First-principles data

Q: What does DFT (r2SCAN) give for Sc2AuGa2 (space group P4/mbm)?
A: The mean ε2 over 800–2500 nm (interband only, no Drude term) is 30.

Q: What does DFT (r2SCAN) give for NbIrIn (space group P-62m)?
A: The mean ε2 over 800–2500 nm (interband only, no Drude term) is 23.

Q: What does DFT (r2SCAN) give for Sr4Pd3Si (space group Pmm2)?
A: The mean ε2 over 800–2500 nm (interband only, no Drude term) is 21.

Q: What does DFT (r2SCAN) give for Pd3Pt2Sn2 (space group C2/m)?
A: The mean ε2 over 800–2500 nm (interband only, no Drude term) is 28.

Task: estimate the r2SCAN+rVV10 result for TlCu3Te3 (space group R-3).
Answer: mean ε2 over 800–2500 nm (interband only, no Drude term) 18

Task: estimate the DFT (r2SCAN) result for Ta4MoC4 (space group I4/m).
Answer: mean ε2 over 800–2500 nm (interband only, no Drude term) 40

Task: estimate the DFT (r2SCAN) result for Ti4Mo2C3P3 (space group C2/c).
Answer: mean ε2 over 800–2500 nm (interband only, no Drude term) 36

Task: estimate the DFT (r2SCAN) result for LaRh6Ga12 (space group R-3m).
Answer: mean ε2 over 800–2500 nm (interband only, no Drude term) 37

Task: estimate the DFT (r2SCAN) result for Sr2NiSn3 (space group Fmmm).
Answer: mean ε2 over 800–2500 nm (interband only, no Drude term) 18

Task: estimate the DFT (r2SCAN) result for BaTaRuAs2 (space group I-4m2).
Answer: mean ε2 over 800–2500 nm (interband only, no Drude term) 16

Task: estimate the DFT (r2SCAN) result for CoPt5 (space group P4/mmm).
Answer: mean ε2 over 800–2500 nm (interband only, no Drude term) 57

Q: What does DFT (r2SCAN) give for Mo2Rh4Pt3 (space group C2/m)?
A: The mean ε2 over 800–2500 nm (interband only, no Drude term) is 87.

Q: What does DFT (r2SCAN) give for LaIr2GeAs (space group P4/nmm)?
A: The mean ε2 over 800–2500 nm (interband only, no Drude term) is 28.

Q: What does r2SCAN+rVV10 give for TaWTe4 (space group Cm)?
A: The mean ε2 over 800–2500 nm (interband only, no Drude term) is 16.

Task: estimate the DFT (r2SCAN) result for Zr5Ge4 (space group P63/mcm).
Answer: mean ε2 over 800–2500 nm (interband only, no Drude term) 25

Q: What does DFT (r2SCAN) give for La2IrPdGe4 (space group Amm2)?
A: The mean ε2 over 800–2500 nm (interband only, no Drude term) is 27.

Q: What does DFT (r2SCAN) give for PtAu5 (space group Cmmm)?
A: The mean ε2 over 800–2500 nm (interband only, no Drude term) is 12.

Task: estimate the DFT (r2SCAN) result for Hf3IrAl3Ge2 (space group P-62m).
Answer: mean ε2 over 800–2500 nm (interband only, no Drude term) 27

Q: What does DFT (r2SCAN) give for Ag6GaSb (space group P4/mmm)?
A: The mean ε2 over 800–2500 nm (interband only, no Drude term) is 41.

Q: What does DFT (r2SCAN) give for WCo2Ni (space group I4/mmm)?
A: The mean ε2 over 800–2500 nm (interband only, no Drude term) is 43.

Q: What does DFT (r2SCAN) give for Ca5LaPd6 (space group Cmmm)?
A: The mean ε2 over 800–2500 nm (interband only, no Drude term) is 37.

Q: What does r2SCAN+rVV10 give for SnSb2Te3 (space group P-3m1)?
A: The mean ε2 over 800–2500 nm (interband only, no Drude term) is 18.

Q: What does DFT (r2SCAN) give for AgAu2In2 (space group Pmmn)?
A: The mean ε2 over 800–2500 nm (interband only, no Drude term) is 33.

Q: What does DFT (r2SCAN) give for Zr2ZnB2 (space group Cmmm)?
A: The mean ε2 over 800–2500 nm (interband only, no Drude term) is 21.

Q: What does DFT (r2SCAN) give for MnRuP (space group P-62m)?
A: The mean ε2 over 800–2500 nm (interband only, no Drude term) is 22.

Task: estimate the DFT (r2SCAN) result for Y2Ir4ZnSi3 (space group P-4m2).
Answer: mean ε2 over 800–2500 nm (interband only, no Drude term) 29

Task: estimate the DFT (r2SCAN) result for Hf4GaC2 (space group Cmcm).
Answer: mean ε2 over 800–2500 nm (interband only, no Drude term) 22

Q: What does DFT (r2SCAN) give for ScZr2Ni4Ge2Si2 (space group Immm)?
A: The mean ε2 over 800–2500 nm (interband only, no Drude term) is 24.

Q: What does DFT (r2SCAN) give for NiRh4Ga3 (space group R-3m)?
A: The mean ε2 over 800–2500 nm (interband only, no Drude term) is 29.

Q: What does DFT (r2SCAN) give for Ho2Al3Si2 (space group C2/m)?
A: The mean ε2 over 800–2500 nm (interband only, no Drude term) is 32.

Task: estimate the DFT (r2SCAN) result for Sm2Zn6Ge3 (space group P-62m).
Answer: mean ε2 over 800–2500 nm (interband only, no Drude term) 19

Q: What does DFT (r2SCAN) give for Sc3Ni4Ge4 (space group Immm)?
A: The mean ε2 over 800–2500 nm (interband only, no Drude term) is 23.